Task: estimate the LAK on r²SCAN geometries result for a Ga atom (bonded to 4 O; 3.93 Å from the defect) at interstitial H (charge -1; as H on metal; nearest metals Zn at 1.7 Å, Zn at 1.7 Å, Ga at 3.3 Å, Zn at 3.5 Å and In at 3.7 Å) in low-density a-InGaZnO4 (ρ = 5.53 g/cm³) (remark: such values missed their lab check; a learned potential made the glass; usually not the lowest form at this charge).
Answer: ⁷¹Ga quadrupole coupling constant (C_Q) 19.3 MHz

Q: What does rev-vdW-DF2 give for the dissociation of adsorbed Mo(NH)Br3 into adsorbed Mo(NH)Br2 and Br on Mo/N-terminated β-Mo2N(001) (remark: this method missed its lab check; the program warned about an electronic state)?
A: The forward barrier Ea,fwd, referenced to the adsorbed reactant is 0.25 eV.

Task: estimate the DFT-r2SCAN result for a native O interstitial complexed with Sn at the Hf position in baddeleyite-type hafnium dioxide (charge +2, atom: Hf with 8 O at 2.04 to 2.26 Å, 2.3 Å from the defect).
Answer: ground-state q_Bader(Hf) 2.62 e and Δq_Bader(Hf) relative to the pristine bulk -0.03 e

Q: What does harmonic transition-state theory on r²SCAN+rVV10//rev-vdW-DF2 give for the reaction Ir(MeCp)(chd)* → Ir(cyclo[CH2CHCHCHCHCH])(MeCp)* + H* on Ir(111) precovered with 3.7 NH per nm² (1.61 nm² cell, chd: 1,3-cyclohexadiene) (remark: the same calculation in rev-vdW-DF2 missed its lab check on clean surfaces' barriers; the barrier may be too high, as the path starts above the reactants' lowest state; the layer rearranges into a higher form than its reference, and a lower one may exist; the search may have missed a lower arrangement of the layer; may be too fast, as any rise to the separated fragments isn't counted)?
A: The log10 of the forward rate constant in s⁻¹ at 200 °C is 0.4, the log10 of the forward rate constant in s⁻¹ at 300 °C is 2.5, the log10 of the forward rate constant in s⁻¹ at 400 °C is 4.0 and the log10 of the probability of reaction per impinging gas molecule at 300 °C, provided the layer does not block it is -5.4.

Q: What does B2GP-PLYP-D3(BJ)//ωB97X-D3(BJ) give for the gas-phase dissociation OiPr → Me2CO + H (parent molecule: isopropoxyl radical) (remark: not checked against measurements)?
A: The bond cleavage energy at 0 K is 0.37 eV.

Task: estimate the HSE06 on r²SCAN geometries result for an In atom (neighbours O at 2.17, 2.21, 2.24, 2.25 and 2.26 Å; H at 1.85 Å; nearest metal Ga at 3.20 Å; 1.85 Å from the defect) at an O vacancy holding one H (charge -1; as H on metal; the missing O was bonded to 4 In; nearest metals Ga at 1.7 Å, In at 1.7 Å, In at 1.8 Å, In at 3.2 Å and Zn at 3.6 Å) in amorphous In-Ga-Zn oxide (In:Ga:Zn = 4:1:1) (remark: such values missed their lab check, which had only other elements; a learned potential made the glass; it may ionize in a larger cell; metals trap two of the electrons, and in HSE06 such forms are almost never as stable as charge +1).
Answer: ¹¹⁵In NQCC (C_Q) 176 MHz and η (EFG) 0.69

Task: estimate the binary-encounter-Bethe (BEB) theory on Hartree-Fock orbitals with an ωB97M-V threshold result for gaseous SiH2I (name: iodosilyl radical) (remark: not checked against measurements).
Answer: σ_max (total electron-impact ionization) 9.59 Å² and electron kinetic energy at the ionisation cross-section peak (E_peak) 54 eV

Q: What does rev-vdW-DF2 give for Al(C2H5)3 adsorbed on Al-terminated theta-CuAl2(001) (remark: this method missed its lab check on binding energies)?
A: The harmonic free energy of adsorption at 10 Pa and 200 °C is 0.15 eV, the harmonic free energy of adsorption at 10 Pa and 300 °C is 0.43 eV and the harmonic free energy of adsorption at 10 Pa and 400 °C is 0.71 eV.